We ran r2SCAN+U+rVV10 on the lithium thallium vanadium chloride LiTl$_{2}$VCl$_{6}$ (space group #164) and found that its theoretical density is 4.71 g/cm3 and its energy above the convex hull of competing phases is -6 meV/atom.
We ran r²SCAN on the hafnium cobalt beryllium silicide Hf$_{2}$Co$_{3}$BeSi$_{4}$ (space group #115) and found that its theoretical density is 8.37 g/cm3, its energy above the convex hull of competing phases is 45 meV/atom, its energy of cohesion is 5.55 eV atom⁻¹ and its DOS at E$_{F}$ is 0.34 per eV per atom.